First-principles data

| Formula | Symmetry | System | Theory | Result | experiment |
|---|---|---|---|---|---|
| high-temperature V3O5 | C2/c | - | DFT-r2SCAN | crystal density 4.78 g/cm^3; energy above the lowest-energy combination of other phases -6 meV per atom; E_coh per atom 6.20 eV/atom; density of states at the Fermi energy 0.44 per eV per atom | V3O5 (Magnéli phase, P2/c): density = 4.76 g/cm³ |
| Dion–Jacobson layered perovskite RbLaNb2O7 | P4/mmm | - | DFT-r2SCAN | shear modulus 31 GPa; Young's modulus 83 GPa | - |
| tetragonal EuRu2As2 | I4/mmm | - | DFT-r2SCAN | average volume per atom 18.8 Å3/atom | - |
| trigonal AgZrSe2 | P-3m1 | - | r2SCAN+rVV10 | crystal density 6.93 g/cm^3; energy above the lowest-energy combination of other phases 173 meV per atom; E_coh per atom 4.63 eV/atom; density of states at the Fermi energy 0.42 per eV per atom | - |
| tetragonal Cs2C(CN) | I4/mmm | - | DFT-r2SCAN | formation energy -0.10 eV/atom | - |
| orthorhombic MnFe2B | Pnma | - | DFT-r2SCAN | crystal density 7.14 g/cm^3; energy above the lowest-energy combination of other phases 51 meV per atom; E_coh per atom 4.87 eV/atom; density of states at the Fermi energy 0.34 per eV per atom | - |
| hexagonal NaC4N3 | P63/mmc | no spin | DFT-r2SCAN | average volume per atom 9.7 Å3/atom | - |
| Mn2GeO5 | C2/c | - | r2SCAN+U+rVV10 | average volume per atom 10.0 Å3/atom | - |